monoclinic (P21/c) HfO2, stress-free; r2SCAN+rVV10; mean Z* of Hf: 5.14 e; mean Z* of O: -2.57 e
tetragonal (P42/nmc) Hf0.5Zr0.5O2, clamped to the polar phase's (001) plane at 0% biaxial strain, in its own lowest orientation, one quasi-random Hf16Zr16O64 cell; r2SCAN+rVV10; mean Z* of Hf: 5.31 e; mean Z* of Zr: 5.38 e; mean Z* of O: -2.67 e
monoclinic HfO2 (P21/c) with uncompensated O vacancies on 1.56% of O sites, epitaxially constrained to the polar phase's 0% biaxially strained (001) plane, in its own most stable orientation, Hf32O63 cell; r2SCAN+rVV10; mean Z* of Hf: 5.10 e; mean Z* of O: -2.59 e